Simulation summary

Within DD-r²SCAN, the Ca_Zr–Nb_Zr pair in m-zirconia (ground-state structure at each charge state q) (remark: the pair may not be bound; the supercell may bias an open shell's anisotropy; not checked against measurements) is found to have a dΔE_f/dε for (001) in-plane biaxial strain (positive in tension), q = -3, εF = 0 at the VBM of -263 meV/% and a dE^f/dε under [100] uniaxial tension, charge state -3, EF = EV of -182 meV/%.
Within r²SCAN on r²SCAN+rVV10 geometries, 2H-MoSe2 (P63/mmc) containing 2.0×10²¹ cm⁻³ substitutional O_Se defects (6.25% of Se sites) (layered bulk crystal, periodic neutral dopants, pristine r2SCAN+rVV10 cell, no SOC) (remark: not checked against measurements) is found to have an E(lowest split CBM level, doped) − E_CBM(undoped) of 0.063 eV, a spectral weight of the lowest level formed by splitting of the conduction band edge Ec of 55 %, a conduction band edge shift ΔEc on doping (second-lowest split level) of 0.129 eV, a spectral weight of the first excited sublevel of the split conduction band minimum (CBM) of 12 %, an energy shift due to doping of the third-lowest-lying level of the split conduction band bottom of 0.260 eV and a spectral weight of the third-lowest component of the split conduction band edge of 18 %.
the reaction CH3OH* → CH3O* + H* on Al/Cu-terminated η2-CuAl(001) (axes b < c < a) was studied in RPBE//rev-vdW-DF2, where its activation barrier relative to the adsorbed reactant equals 0.53 eV and its transition-state energy referenced to the vapour-phase reactant equals 0.08 eV.
Within DFT (r2SCAN), TiSi2 (P6222) (C40 structure, in shear on (0001) along [01-10], other stresses relaxed) is found to have a modulus of rigidity at low strain of 101 GPa.